- amorphous indium gallium oxide with an atomic In:Ga ratio of 1:1, O atom (bonded to 1 In and 2 Ga; to 3 Ga without the defect; 1.51 Å from the defect) at an O vacancy (charge +2; the missing O was bonded to 1 In and 2 Ga; nearest metals Ga at 1.8 Å, In at 1.9 Å, Ga at 2.9 Å, Ga at 3.2 Å and In at 3.7 Å): r2SCAN meta-GGA (remark: not checked against measurements; a learned potential made the glass; without the cell's charged background, about 0.2 eV higher per unit of positive charge; with the core hole its sign may differ) initial-state O 1s binding-energy shift (relative to its element's mean in the defect-free film) -0.17 eV, initial-state O 1s binding-energy shift (relative to the same atom without the defect) -0.13 eV
- a-In–Ga–Zn–O with cation ratio In:Ga:Zn = 2:1:2, O atom (bonded to 1 In, 2 Ga and 1 Zn; 3.52 Å from the defect) at interstitial H (charge +1; as a hydroxyl; nearest metals Ga at 2.4 Å, Zn at 2.4 Å, Ga at 2.9 Å, Zn at 3.0 Å and In at 3.3 Å): r2SCAN meta-GGA (remark: not checked against measurements; a learned potential made the glass; without the cell's charged background, about 0.2 eV higher per unit of positive charge; with the core hole its sign may differ) initial-state O 1s binding-energy shift (relative to its element's mean in the defect-free film) 0.53 eV, initial-state O 1s binding-energy shift (relative to the same atom without the defect) -0.01 eV
- a-In–Ga–Zn–O with cation ratio In:Ga:Zn = 2:1:3, O atom (bonded to 1 In, 1 Ga and 2 Zn; to 1 Ga and 2 Zn without the defect; 3.08 Å from the defect) at an O vacancy (charge 0; the missing O was bonded to 1 Ga and 2 Zn; nearest metals Ga at 1.4 Å, Zn at 1.5 Å, Zn at 2.1 Å, Zn at 3.1 Å and In at 3.5 Å): r2SCAN meta-GGA (remark: not checked against measurements; a learned potential made the glass; with the core hole its sign may differ) initial-state O 1s binding-energy shift (relative to its element's mean in the defect-free film) -0.04 eV, initial-state O 1s binding-energy shift (relative to the same atom without the defect) -0.09 eV
- amorphous indium gallium oxide with an atomic In:Ga ratio of 1:2, O atom (bonded to 2 In and 1 Ga; 3.52 Å from the defect) at an O vacancy with one H 4.3 Å away (charge +1; as H on metal; the missing O was bonded to 1 In and 2 Ga; the metals nearest to the vacant site are Ga at 1.9 Å, In at 2.0 Å, Ga at 2.3 Å, In at 2.9 Å and Ga at 3.5 Å): r2SCAN meta-GGA (remark: not checked against measurements; a learned potential made the glass; without the cell's charged background, about 0.2 eV higher per unit of positive charge; with the core hole its sign may differ) initial-state O 1s binding-energy shift (relative to its element's mean in the defect-free film) -0.01 eV, initial-state O 1s binding-energy shift (relative to the same atom without the defect) -0.29 eV
- a-In–Ga–Zn–O with cation ratio In:Ga:Zn = 1:3:6, O atom (bonded to 1 In, 1 Ga and 2 Zn; 2.92 Å from the defect) at an O vacancy holding one H (charge -1; as H on metal; the missing O was bonded to 1 Ga and 3 Zn; nearest metals Ga at 1.8 Å, Zn at 2.0 Å, Zn at 2.0 Å, Zn at 2.6 Å and In at 3.3 Å): r2SCAN meta-GGA (remark: not checked against measurements; a learned potential made the glass; it may ionize in a larger cell; metals trap two of the electrons, and in HSE06 such forms are almost never as stable as charge +1; without the cell's charged background, about 0.2 eV higher per unit of positive charge; with the core hole its sign may differ) initial-state O 1s binding-energy shift (relative to its element's mean in the defect-free film) 0.46 eV, initial-state O 1s binding-energy shift (relative to the same atom without the defect) 0.37 eV
- amorphous indium zinc oxide with an atomic In:Zn ratio of 2:1, O atom (bonded to 3 In and 1 Zn; 2.77 Å from the defect) at an O vacancy (charge +2; the missing O was bonded to 4 In; nearest metals In at 2.4 Å, In at 2.5 Å, In at 2.5 Å, In at 2.7 Å and Zn at 3.5 Å): r2SCAN meta-GGA (remark: not checked against measurements; a learned potential made the glass; without the cell's charged background, about 0.2 eV higher per unit of positive charge; with the core hole its sign may differ) initial-state O 1s binding-energy shift (relative to its element's mean in the defect-free film) 0.55 eV, initial-state O 1s binding-energy shift (relative to the same atom without the defect) 0.21 eV
- a-In–Ga–Zn–O with cation ratio In:Ga:Zn = 1:1:2, O atom (bonded to 2 In and 1 Ga; 3.67 Å from the defect) at interstitial H (charge -1; as a hydroxyl; nearest metals Zn at 2.5 Å, Zn at 2.5 Å, Zn at 2.7 Å, Ga at 2.8 Å and In at 3.1 Å): r2SCAN meta-GGA (remark: not checked against measurements; a learned potential made the glass; it may ionize in a larger cell; metals trap two of the electrons, and in HSE06 such forms are almost never as stable as charge +1; includes a lasting rearrangement of the glass; without the cell's charged background, about 0.2 eV higher per unit of positive charge; with the core hole its sign may differ) initial-state O 1s binding-energy shift (relative to its element's mean in the defect-free film) 0.02 eV, initial-state O 1s binding-energy shift (relative to the same atom without the defect) 0.01 eV
- a-In–Ga–Zn–O with cation ratio In:Ga:Zn = 1:3:2, O atom (bonded to 2 Ga and 1 Zn; to 3 Ga and 1 Zn without the defect; 3.20 Å from the defect) at an O vacancy with one H 2.5 Å away (charge -1; as H on metal; the missing O was bonded to 2 In, 1 Ga and 1 Zn; the metals nearest to the vacant site are In at 1.8 Å, In at 1.9 Å, Ga at 2.3 Å, Zn at 2.5 Å and Zn at 3.7 Å): r2SCAN meta-GGA (remark: not checked against measurements; a learned potential made the glass; metals trap two of the electrons, and in HSE06 such forms are almost never as stable as charge +1; without the cell's charged background, about 0.2 eV higher per unit of positive charge; with the core hole its sign may differ) initial-state O 1s binding-energy shift (relative to its element's mean in the defect-free film) 0.09 eV, initial-state O 1s binding-energy shift (relative to the same atom without the defect) -0.03 eV
- amorphous indium zinc oxide with an atomic In:Zn ratio of 5:1, O atom (bonded to 3 In and 1 Zn; 2.93 Å from the defect) at an O vacancy (charge 0; the missing O was bonded to 4 In; nearest metals In at 1.9 Å, In at 1.9 Å, In at 2.3 Å, In at 2.4 Å and In at 3.8 Å): r2SCAN meta-GGA (remark: not checked against measurements; a learned potential made the glass; it may ionize in a larger cell; with the core hole its sign may differ) initial-state O 1s binding-energy shift (relative to its element's mean in the defect-free film) 0.27 eV, initial-state O 1s binding-energy shift (relative to the same atom without the defect) 0.01 eV
- amorphous indium zinc oxide with an atomic In:Zn ratio of 1:2, O atom (bonded to 2 In and 2 Zn; 3.96 Å from the defect) at an O vacancy with two H 4.1 and 4.2 Å away (charge 0; as two H on metals; the missing O was bonded to 4 In; the metals nearest to the vacant site are In at 2.3 Å, In at 2.6 Å, In at 2.6 Å, In at 2.8 Å and Zn at 3.0 Å): r2SCAN meta-GGA (remark: not checked against measurements; a learned potential made the glass; with the core hole its sign may differ) initial-state O 1s binding-energy shift (relative to its element's mean in the defect-free film) 0.21 eV, initial-state O 1s binding-energy shift (relative to the same atom without the defect) 0.09 eV
- a-In–Ga–Zn–O with cation ratio In:Ga:Zn = 3:2:1, O atom (bonded to 1 In, 1 Ga and 1 Zn; 2.72 Å from the defect) at an O vacancy (charge 0; the missing O was bonded to 1 In, 2 Ga and 1 Zn; nearest metals In at 1.6 Å, Ga at 1.6 Å, Ga at 2.7 Å, Zn at 3.1 Å and Ga at 3.2 Å): r2SCAN meta-GGA (remark: not checked against measurements; a learned potential made the glass; the structure isn't a minimum in HSE06; with the core hole its sign may differ) initial-state O 1s binding-energy shift (relative to its element's mean in the defect-free film) -0.37 eV, initial-state O 1s binding-energy shift (relative to the same atom without the defect) 0.00 eV
- a-In–Ga–Zn–O with cation ratio In:Ga:Zn = 2:3:1, O atom (bonded to 3 In and 1 Zn; 2.95 Å from the defect) at an O vacancy holding one H (charge +1; as H on metal; the missing O was bonded to 1 In and 2 Ga; nearest metals Ga at 1.6 Å, In at 2.5 Å, Ga at 2.8 Å, Ga at 2.8 Å and In at 3.2 Å): r2SCAN meta-GGA (remark: not checked against measurements; a learned potential made the glass; includes a lasting rearrangement of the glass; without the cell's charged background, about 0.2 eV higher per unit of positive charge; with the core hole its sign may differ) initial-state O 1s binding-energy shift (relative to its element's mean in the defect-free film) -0.08 eV, initial-state O 1s binding-energy shift (relative to the same atom without the defect) 0.07 eV
- amorphous indium gallium oxide with an atomic In:Ga ratio of 2:1, O atom (bonded to 3 In and 1 Ga; 2.58 Å from the defect) at interstitial H (charge -1; as a hydroxyl; nearest metals In at 2.5 Å, In at 2.6 Å, In at 2.7 Å, Ga at 2.8 Å and Ga at 3.1 Å): r2SCAN meta-GGA (remark: not checked against measurements; a learned potential made the glass; metals trap two of the electrons, and in HSE06 such forms are almost never as stable as charge +1; includes a lasting rearrangement of the glass; without the cell's charged background, about 0.2 eV higher per unit of positive charge; with the core hole its sign may differ) initial-state O 1s binding-energy shift (relative to its element's mean in the defect-free film) 0.28 eV, initial-state O 1s binding-energy shift (relative to the same atom without the defect) 0.21 eV
- am-In₂O₃, O atom (bonded to 4 In; 3.00 Å from the defect) at interstitial H (charge +1; as a hydroxyl; nearest metals In at 2.4 Å, In at 2.7 Å, In at 2.8 Å, In at 2.9 Å and In at 3.7 Å): r2SCAN meta-GGA (remark: not checked against measurements; a learned potential made the glass; without the cell's charged background, about 0.2 eV higher per unit of positive charge; with the core hole its sign may differ) initial-state O 1s binding-energy shift (relative to its element's mean in the defect-free film) 0.04 eV, initial-state O 1s binding-energy shift (relative to the same atom without the defect) 0.07 eV
- am-InGaZnO₄, O atom (bonded to 2 In and 1 Ga; 3.02 Å from the defect) at an O vacancy holding one H (charge -1; as H on metal; the missing O was bonded to 3 In; nearest metals In at 1.7 Å, In at 1.8 Å, In at 2.2 Å, Zn at 3.1 Å and In at 3.2 Å): r2SCAN meta-GGA (remark: not checked against measurements; a learned potential made the glass; it may ionize in a larger cell; metals trap two of the electrons, and in HSE06 such forms are almost never as stable as charge +1; without the cell's charged background, about 0.2 eV higher per unit of positive charge; with the core hole its sign may differ) initial-state O 1s binding-energy shift (relative to its element's mean in the defect-free film) -0.43 eV, initial-state O 1s binding-energy shift (relative to the same atom without the defect) -0.23 eV
- a-In–Ga–Zn–O with cation ratio In:Ga:Zn = 10:1:1, O atom (bonded to 3 In; 3.02 Å from the defect) at an O vacancy holding one H (charge -1; as H on metal; the missing O was bonded to 3 In and 1 Ga; nearest metals In at 1.8 Å, Ga at 1.9 Å, In at 2.4 Å, In at 2.8 Å and In at 3.4 Å): r2SCAN meta-GGA (remark: not checked against measurements; a learned potential made the glass; it may ionize in a larger cell; metals trap two of the electrons, and in HSE06 such forms are almost never as stable as charge +1; without the cell's charged background, about 0.2 eV higher per unit of positive charge; with the core hole its sign may differ) initial-state O 1s binding-energy shift (relative to its element's mean in the defect-free film) -0.22 eV, initial-state O 1s binding-energy shift (relative to the same atom without the defect) 0.08 eV
- a-In–Ga–Zn–O with cation ratio In:Ga:Zn = 1:4:1, O atom (bonded to 2 Ga and 1 Zn; 2.83 Å from the defect) at an O vacancy (charge 0; the missing O was bonded to 2 Ga and 1 Zn; nearest metals Ga at 1.5 Å, Ga at 1.6 Å, Zn at 2.2 Å, Zn at 3.6 Å and Zn at 3.6 Å): r2SCAN meta-GGA (remark: not checked against measurements; a learned potential made the glass; with the core hole its sign may differ) initial-state O 1s binding-energy shift (relative to its element's mean in the defect-free film) -0.09 eV, initial-state O 1s binding-energy shift (relative to the same atom without the defect) -0.10 eV
- amorphous indium gallium oxide with an atomic In:Ga ratio of 1:5, O atom (bonded to 3 Ga; 3.25 Å from the defect) at an O vacancy with one H 2.9 Å away (charge -1; as H on metal; the missing O was bonded to 4 Ga; the metals nearest to the vacant site are Ga at 1.4 Å, Ga at 1.5 Å, Ga at 2.4 Å, Ga at 3.5 Å and Ga at 3.8 Å): r2SCAN meta-GGA (remark: not checked against measurements; a learned potential made the glass; metals trap two of the electrons, and in HSE06 such forms are almost never as stable as charge +1; without the cell's charged background, about 0.2 eV higher per unit of positive charge; with the core hole its sign may differ) initial-state O 1s binding-energy shift (relative to its element's mean in the defect-free film) 0.35 eV, initial-state O 1s binding-energy shift (relative to the same atom without the defect) -0.39 eV
- amorphous gallium zinc oxide with an atomic Ga:Zn ratio of 5:1, O atom (bonded to 3 Ga; 2.72 Å from the defect) at an O vacancy holding one H (charge -1; as H on metal; the missing O was bonded to 3 Ga; nearest metals Ga at 1.5 Å, Ga at 1.5 Å, Ga at 1.8 Å, Ga at 3.3 Å and Ga at 3.5 Å): r2SCAN meta-GGA (remark: not checked against measurements; a learned potential made the glass; metals trap two of the electrons; without the cell's charged background, about 0.2 eV higher per unit of positive charge; with the core hole its sign may differ) initial-state O 1s binding-energy shift (relative to its element's mean in the defect-free film) -0.24 eV, initial-state O 1s binding-energy shift (relative to the same atom without the defect) -0.25 eV
- amorphous In-Ga-Zn oxide (In:Ga:Zn = 3:1:1), O atom (of a hydroxyl; neighbours In at 2.12 Å (which has 6 O), In at 2.28 Å (5 O); H at 0.984 Å; 0.98 Å from the defect) at interstitial H (charge -1; as a hydroxyl; nearest metals Ga at 2.4 Å, In at 2.5 Å, In at 2.6 Å, Ga at 2.9 Å and In at 3.1 Å): r2SCAN meta-GGA (remark: not checked against measurements; a learned potential made the glass; it may ionize in a larger cell; metals trap two of the electrons, and in HSE06 such forms are almost never as stable as charge +1; includes a lasting rearrangement of the glass; without the cell's charged background, about 0.2 eV higher per unit of positive charge; with the core hole its sign may differ) initial-state O 1s binding-energy shift (relative to its element's mean in the defect-free film) -0.17 eV, initial-state O 1s binding-energy shift (relative to the same atom without the defect) -0.20 eV
- am-Ga₂O₃, O atom (bonded to 3 Ga; 2.77 Å from the defect) (the lower in shift of 2 such) at interstitial H (charge -1; as H on metal; nearest metals Ga at 1.6 Å, Ga at 2.5 Å, Ga at 3.0 Å, Ga at 3.2 Å and Ga at 3.3 Å): r2SCAN meta-GGA (remark: not checked against measurements; a learned potential made the glass; usually not the lowest form at this charge; includes a lasting rearrangement of the glass; without the cell's charged background, about 0.2 eV higher per unit of positive charge; with the core hole its sign may differ) initial-state O 1s binding-energy shift (relative to its element's mean in the defect-free film) 0.12 eV, initial-state O 1s binding-energy shift (relative to the same atom without the defect) -0.27 eV
- amorphous gallium zinc oxide with an atomic Ga:Zn ratio of 1:5, O atom (bonded to 1 Ga and 2 Zn; 3.36 Å from the defect) at interstitial H (charge -1; as H on metal; nearest metals Zn at 1.7 Å, Zn at 1.8 Å, Zn at 2.9 Å, Zn at 3.0 Å and Ga at 3.1 Å): r2SCAN meta-GGA (remark: not checked against measurements; a learned potential made the glass; usually not the lowest form at this charge; without the cell's charged background, about 0.2 eV higher per unit of positive charge; with the core hole its sign may differ) initial-state O 1s binding-energy shift (relative to its element's mean in the defect-free film) -0.05 eV, initial-state O 1s binding-energy shift (relative to the same atom without the defect) -0.12 eV
- amorphous gallium zinc oxide with an atomic Ga:Zn ratio of 1:1, O atom (bonded to 2 Ga and 1 Zn; to 2 Ga and 2 Zn without the defect; 2.78 Å from the defect) at an O vacancy (charge 0; the missing O was bonded to 1 Ga and 2 Zn; nearest metals Zn at 1.4 Å, Ga at 1.7 Å, Zn at 1.9 Å, Ga at 3.1 Å and Ga at 3.4 Å): r2SCAN meta-GGA (remark: not checked against measurements; a learned potential made the glass; with the core hole its sign may differ) initial-state O 1s binding-energy shift (relative to its element's mean in the defect-free film) -0.14 eV, initial-state O 1s binding-energy shift (relative to the same atom without the defect) -0.24 eV
- a-In–Ga–Zn–O with cation ratio In:Ga:Zn = 5:1:6, O atom (bonded to 4 In; 3.01 Å from the defect) at interstitial H (charge -1; as a hydroxyl; nearest metals In at 2.6 Å, In at 2.6 Å, In at 2.6 Å, Ga at 2.7 Å and Zn at 2.9 Å): r2SCAN meta-GGA (remark: not checked against measurements; a learned potential made the glass; it may ionize in a larger cell; metals trap two of the electrons, and in HSE06 such forms are almost never as stable as charge +1; includes a lasting rearrangement of the glass; without the cell's charged background, about 0.2 eV higher per unit of positive charge; with the core hole its sign may differ) initial-state O 1s binding-energy shift (relative to its element's mean in the defect-free film) -0.07 eV, initial-state O 1s binding-energy shift (relative to the same atom without the defect) -0.14 eV